Calculated properties

Formula & System & Method & Remark & Result \\
\hline
amorphous InGaZnO4 & O atom (bonded to 1 Ga and 2 Zn; to 2 Ga and 2 Zn without the defect; 2.27 Å from the defect) at an O vacancy holding one H (charge +1; as H on metal; the missing O was bonded to 1 In, 1 Ga and 2 Zn; nearest metals Zn at 2.1 Å, Ga at 2.1 Å, In at 2.1 Å, Zn at 2.3 Å and Zn at 3.3 Å) & LAK on r2SCAN geometries & such values missed their lab check; a learned potential made the glass; the sign means little, as η is near 1 & NQCC C_Q for ¹⁷O 3.94 MHz \\
amorphous In-Ga-Zn oxide (In:Ga:Zn = 10:1:1) & O atom (bonded to 4 In at 2.17 to 2.33 Å), defect-free, quenched sample 1 & DFT (r2SCAN) & such values missed their lab check; a learned potential made the glass & NQCC C_Q for ¹⁷O -2.80 MHz; η$_{Q}$ 0.81 \\
amorphous oxide with a metal composition of In:Ga:Zn = 1:3:2 & O atom (bonded to 1 In, 1 Ga and 1 Zn at 1.79 to 2.12 Å), defect-free, quenched sample 5 & HSE06 on r2SCAN geometries & such values missed their lab check; a learned potential made the glass & NQCC C_Q for ¹⁷O 5.85 MHz \\
amorphous oxide with a metal composition of In:Ga:Zn = 1:1:2 & O atom (bonded to 1 Ga and 2 Zn at 1.85 to 1.97 Å), defect-free, quenched sample 1 & LAK on r2SCAN geometries & such values missed their lab check; a learned potential made the glass; the sign means little, as η is near 1 & NQCC C_Q for ¹⁷O 3.84 MHz \\
amorphous oxide with a metal composition of In:Ga:Zn = 2:2:1 & O atom (bonded to 2 In and 1 Ga at 1.85 to 2.12 Å), defect-free, quenched sample 6 & DFT (r2SCAN) & such values missed their lab check; a learned potential made the glass & NQCC C_Q for ¹⁷O 4.43 MHz; η$_{Q}$ 0.54 \\
amorphous oxide with a metal composition of In:Ga:Zn = 4:2:3 & O atom (bonded to 2 In, 1 Ga and 1 Zn at 1.92 to 2.20 Å), defect-free, quenched sample 1 & HSE06 on r2SCAN geometries & such values missed their lab check; a learned potential made the glass & NQCC C_Q for ¹⁷O 2.06 MHz \\
a-In-Ga-O (cation ratio In:Ga = 1:2) & O atom (bonded to 2 In and 2 Ga at 1.86 to 2.36 Å), defect-free, quenched sample 1 & DFT (r2SCAN) & such values missed their lab check; a learned potential made the glass & NQCC C_Q for ¹⁷O -1.88 MHz; η$_{Q}$ 0.28 \\
amorphous oxide with a metal composition of In:Ga:Zn = 1:2:1 & O atom (bonded to 4 Zn at 1.85 to 2.00 Å), defect-free, quenched sample 4 & r2SCAN with semicore states & such values missed their lab check; a learned potential made the glass & NQCC C_Q for ¹⁷O -2.01 MHz \\
non-crystalline Ga$_{2}$O$_{3}$ & O atom (of a hydroxyl; neighbours Ga at 1.92 Å (which has 5 O), Ga at 1.99 Å (6 O); H at 0.972 Å; 0.97 Å from the defect) at interstitial H (charge -1; as a hydroxyl; nearest metals Ga at 2.3 Å, Ga at 2.5 Å, Ga at 2.6 Å, Ga at 2.9 Å and Ga at 3.2 Å) & LAK on r2SCAN geometries & such values missed their lab check; a learned potential made the glass; metals trap two of the electrons, and in HSE06 such forms are almost never as stable as charge +1; includes a lasting rearrangement of the glass & NQCC C_Q for ¹⁷O -7.08 MHz; η$_{Q}$ 0.45 \\
amorphous oxide with a metal composition of In:Ga:Zn = 2:1:1 & O atom (bonded to 2 In, 1 Ga and 1 Zn; 3.85 Å from the defect) at interstitial H (charge -1; as H on metal; nearest metals In at 1.8 Å, Ga at 2.4 Å, In at 2.6 Å, In at 3.2 Å and Zn at 3.4 Å) & DFT (r2SCAN) & such values missed their lab check; a learned potential made the glass; usually not the lowest form at this charge; includes a lasting rearrangement of the glass & NQCC C_Q for ¹⁷O 1.93 MHz; η$_{Q}$ 0.68 \\
amorphous oxide with a metal composition of In:Ga:Zn = 4:1:1 & O atom (bonded to 2 In, 1 Ga and 1 Zn at 1.98 to 2.15 Å), defect-free, quenched sample 4 & r2SCAN with semicore states & such values missed their lab check; a learned potential made the glass & NQCC C_Q for ¹⁷O -2.81 MHz \\
a-Ga-Zn-O (cation ratio Ga:Zn = 5:1) & O atom (bonded to 1 Ga and 2 Zn; to 2 Ga and 1 Zn without the defect; 3.67 Å from the defect) at interstitial H (charge -1; as a hydroxyl; nearest metals Ga at 2.3 Å, Ga at 2.4 Å, Ga at 2.4 Å, Ga at 2.9 Å and Ga at 3.0 Å) & LAK on r2SCAN geometries & such values missed their lab check; a learned potential made the glass; metals trap two of the electrons, and in HSE06 such forms are almost never as stable as charge +1 & NQCC C_Q for ¹⁷O 3.41 MHz \\
amorphous oxide with a metal composition of In:Ga:Zn = 1:1:4 & O atom (bonded to 4 Zn; 3.52 Å from the defect) at an O vacancy holding one H (charge -1; as H on metal; the missing O was bonded to 4 Zn; nearest metals Zn at 1.1 Å, Zn at 1.6 Å, Zn at 2.2 Å, Zn at 3.2 Å and Zn at 3.3 Å) & HSE06 on r2SCAN geometries & such values missed their lab check; a learned potential made the glass; metals trap two of the electrons, and in HSE06 such forms are almost never as stable as charge +1; includes a lasting rearrangement of the glass & NQCC C_Q for ¹⁷O 4.05 MHz \\
a-In-Ga-O (cation ratio In:Ga = 3:1) & O atom (bonded to 3 Ga at 1.87 to 1.98 Å), defect-free, quenched sample 1 & LAK on r2SCAN geometries & such values missed their lab check; a learned potential made the glass & NQCC C_Q for ¹⁷O 3.46 MHz \\
amorphous oxide with a metal composition of In:Ga:Zn = 5:1:3 & O atom (bonded to 4 In; 3.49 Å from the defect) at an O vacancy holding two H (charge 0; as two H on metals; the missing O was bonded to 2 In and 1 Zn; nearest metals In at 2.1 Å, In at 2.1 Å, Zn at 2.2 Å, In at 3.2 Å and Zn at 3.2 Å) & LAK on r2SCAN geometries & such values missed their lab check; a learned potential made the glass & NQCC C_Q for ¹⁷O -2.35 MHz \\
amorphous oxide with a metal composition of In:Ga:Zn = 5:1:6 & O atom (bonded to 2 In and 1 Ga; to 3 In and 1 Ga without the defect; 1.73 Å from the defect) at interstitial H (charge +1; as a hydroxyl; nearest metals Zn at 2.5 Å, In at 2.6 Å, In at 2.7 Å, In at 3.1 Å and Ga at 3.2 Å) & HSE06 on r2SCAN geometries & such values missed their lab check; a learned potential made the glass & NQCC C_Q for ¹⁷O 2.12 MHz \\
amorphous Ga-Zn oxide (Ga:Zn = 1:1) & O atom (bonded to 3 Ga at 1.85 to 1.89 Å) (the higher in coupling of 2 such), defect-free, quenched sample 1 & HSE06 on r2SCAN geometries & such values missed their lab check; a learned potential made the glass & NQCC C_Q for ¹⁷O 6.14 MHz \\